Crystal & Symmetry & System & Theory & Remark & Result \\
\hline
cubic CsHg intermetallic & #221 & - & vdW-DF3-opt2 & doubtful & energy relative to the P-1 structure 27.09 meV/atom \\
tetragonal BaAg$_{2}$AlSe$_{4}$ (barium silver aluminum selenide) & #121 & - & r²SCAN & - & volume 26 Å³ per atom \\
rhombohedral BiZnPTe & #166 & +1% biaxial strain in the (0001) plane, other dimensions held & HSE06+D3 & - & calculated band gap 1.0 eV \\
orthorhombic SrSn$_{3}$Ti$_{4}$O$_{12}$ (strontium tin titanium oxide) & #38 & -1.5% uniaxial strain along [010] & HSE06 & - & calculated smallest direct gap 2.403 eV \\